At the r²SCAN level, ordered GaP₀.₁₂₅As₀.₈₇₅ (space group #35) shows a unit-cell edge length a of 7.976 Å, a unit-cell edge length b of 15.95 Å and a cell length c of 5.640 Å.
At the r²SCAN+D3(BJ) level, N at the S position in PtTiSTe₃ (space group #156) (1 out of 4) shows a unit-cell edge length a of 3.821 Å, a cell length c of 11.53 Å, an avg. dopant–NN distance (3 neighbors) of 1.959 Å and a relative change in mean atomic volume of -2.538 %.
According to r²SCAN, NaK₂I₃ (space group #71) has a unit-cell edge length a of 4.828 Å, a unit-cell edge length b of 6.941 Å and a cell length c of 14.65 Å.
According to HSE06+D3, ZrSe₂I₂ (space group #12) has a unit-cell edge length a of 7.294 Å, a unit-cell edge length b of 12.76 Å, a cell length c of 7.676 Å, a density ρ of 4.991 g/cm3, a mean nearest-neighbor separation of 2.648 Å and a lattice angle β of the conventional cell of 110.4 deg.
At the r²SCAN level, Se at the P position in MgGeP₂ (space group #115) (1 out of 16) shows a unit-cell edge length a of 3.893 Å, a cell length c of 5.880 Å, an avg. dopant–NN distance (4 neighbors) of 2.575 Å and a relative change in mean atomic volume of 1.746 %.
At the GGA-PBEsol level, USbBi (space group P4/nmm) shows a unit-cell edge length a of 4.354 Å and a cell length c of 8.630 Å.
At the GGA-PBEsol level, CuRb₂Cl₂Br₂ (space group #14) (remark: doubtful: the run may have ended in a false, metastable or unconverged electronic or spin state) shows a unit-cell edge length a of 8.873 Å, a unit-cell edge length b of 6.971 Å and a cell length c of 6.971 Å.
At the r²SCAN level, Bi at the Zr position in Zr₂Al₄C₅ (space group #166) (1 out of 6) shows a unit-cell edge length a of 3.369 Å, a cell length c of 41.27 Å, an avg. dopant–NN distance (6 neighbors) of 2.504 Å and a relative change in mean atomic volume of 2.199 %.
According to r²SCAN, Ga at the Hg position in HgCdSTe (space group #24) (1 out of 8) has a unit-cell edge length a of 6.239 Å, a unit-cell edge length b of 6.255 Å, a cell length c of 12.36 Å, an avg. dopant–NN distance (4 neighbors) of 2.508 Å and a relative change in mean atomic volume of -0.469 %.
At the r²SCAN+D3(BJ) level, Bi substituting for Se (3-fold site) in TiSe5 (space group Cmcm) (10% Bi) shows a unit-cell edge length a of 3.508 Å, a unit-cell edge length b of 13.79 Å, a cell length c of 12.28 Å, an avg. dopant–NN distance (3 neighbors) of 2.909 Å and a relative change in mean atomic volume of 2.393 %.
According to r²SCAN, Zn at the Al position (site 1 of 3) in Al₃Ga₃P₅Sb (space group #156) (1 out of 9) has a unit-cell edge length a of 3.907 Å, a cell length c of 19.60 Å, an avg. dopant–NN distance (4 neighbors) of 2.439 Å and a relative change in mean atomic volume of -0.565 %.
According to r²SCAN, Zr at the Sr position in tetragonal HfSrO₃ (1 out of 8) has a unit-cell edge length a of 5.722 Å, a cell length c of 8.262 Å, an avg. dopant–NN distance (8 neighbors) of 2.704 Å and a relative change in mean atomic volume of -1.109 %.